First-principles data

Compound; Space group; Method; Maximum spin magnetic moment on a single atom [Bohr magnetons]
Co1 Fe1 Li2 O4; P2/m; HSE; 4.011